{"formula": "AlVO3", "sg": "R-3", "case": "transition: Néel", "xc": "HSE06 fit to orders", "mean-field Néel temperature by the fit to orders in HSE06 [K]": 160, "Curie-Weiss temperature by the fit to orders in HSE06 [K]": -204, "magnon bandwidth by the fit to orders in HSE06 [meV]": 40, "magnon speed by the fit to orders in HSE06 [km/s]": 14.8}
{"formula": "CrOF", "sg": "Pmmn", "case": "transition: Néel", "xc": "HSE06 fit to orders", "mean-field Néel temperature by the fit to orders in HSE06 [K]": 98, "Curie-Weiss temperature by the fit to orders in HSE06 [K]": 92, "magnon bandwidth by the fit to orders in HSE06 [meV]": 29, "magnon speed by the fit to orders in HSE06 [km/s]": 1.4}